Calculated properties

| formula | symmetry | theory | computed minimum vertical band gap [eV] |
|---|---|---|---|
| AuAgBa2Sb2 | Pc, #7 | HSE06 hybrid DFT | 0.494 |